transition state for gas-phase oxidative addition of CH3CH2I to Ru(CH2CHCHCH2)(CO)2 to give Ru(CH2CHCHCH2)(C2H5)I(CO)2, on the singlet potential energy surface
functional: ωB97X-D3(BJ)
breaking carbon–iodine bond distance: 2.53 Å
Mayer bond order for the C-I bond being cleaved: 0.59
Ru-C distance (forming bond): 2.69 Å
Mayer bond order of the forming Ru-C bond: 0.30
Ru-I distance (forming bond): 2.76 Å
Mayer bond order of the forming Ru-I bond: 0.59

HZO (HfZrO4) (Pc), Al_Hf-Y_Zr complex, polar orthorhombic phase, Hf and Zr in alternate (001) planes, charge -1, spin 1/2, about C1 symmetry, nucleus: Zr with 7 O at 2.00 to 2.31 Å, 3.2 Å from the atom with the most spin
functional: DFT-HSE06
remark: this charge is never the stable one; the isotropic part lacks core polarization
⁹¹Zr dipolar hyperfine term T (A∥ = a_iso + 2T): -0.08 MHz

surface reaction Ir(CH2CHCH2)3_ads → Ir(CH2CHCH2)2(CH2CCH2)_ads + H_ads on Ir(111) with 7.4 × 10¹⁴ cm⁻² of preadsorbed O, simulation cell of 1.61 nm² in the surface plane
functional: rev-vdW-DF2
remark: this method missed its lab check on clean surfaces' barriers; the barrier may be far too high, as the path may not begin at the reactant's lowest pose; any barrier to entering the layer is left out
ETS relative to the gas-phase reactant: -0.52 eV

amorphous In-Zn-O with In:Zn = 1:2, Zn atom (with a share of the trapped electrons; neighbours O at 1.94, 1.99 and 2.17 Å; nearest metal Zn at 2.44 Å; 1.83 Å from the defect) at an O vacancy holding one H (charge -1; as H on metal; the missing O was bonded to 4 Zn; nearest metals Zn at 1.8 Å, Zn at 1.8 Å, Zn at 2.0 Å, Zn at 2.1 Å and Zn at 2.9 Å)
functional: HSE06 on r2SCAN geometries
remark: such values missed their lab check; a learned potential made the glass; it may ionize in a larger cell; metals trap two of the electrons, and in HSE06 such forms are almost never as stable as charge +1
⁶⁷Zn quadrupolar coupling constant C_Q: -22.9 MHz
asymmetry parameter η of the electric field gradient tensor: 0.77